Calculated properties

Compound  System  Method  Remark  Result
Mg on Ga's site with added H near the interface of Al2O3 on GaN(0001)  0.6 Å into the GaN from interface 1, the Ga face, (0001), of GaN against Al2O3  HSE06  one site in one model; not checked against measurements  detachment energy of hydrogen as a free atom, with the charge state staying at 0 4.38 eV; H binding energy Eb (free-atom reference, EF at the GaN VBM, positive = bound) 4.21 eV; BE w.r.t. free H atom (positive = bound, midgap EF in GaN) 2.97 eV; BE w.r.t. free H atom (positive = bound, EF at GaN CB edge) 1.36 eV
F-43m InSb host with carbon incorporated at 6.25% of the antimony lattice positions (9.0×10²⁰ cm⁻³)  regular array of uncharged dopant atoms, r2SCAN+rVV10-optimized cell of the undoped host, spin-orbit effects omitted  r2SCAN  the same calculation in HSE06 missed its lab check; the doped cell's gap is inverted  blue shift of the absorption edge 0.229 eV